{"formula": "surface decomposition of RhO(cod)* to Rh(cod)* + O* on Rh(100)", "case": "cod: 1,5-cyclooctadiene", "xc": "rev-vdW-DF2", "remark": "this method puts whole depositions too far uphill", "energy change of the surface reaction, each species adsorbed on its own [eV]": -0.07}
{"formula": "Ir(CH2CHCH2)(CO)2* → Ir(CH2CHCH2)(CO)* + CO* on Ir(100)", "xc": "optB88-vdW//rev-vdW-DF2", "remark": "this method puts whole depositions too far uphill", "energy change of the surface reaction, each species adsorbed on its own [eV]": -0.48}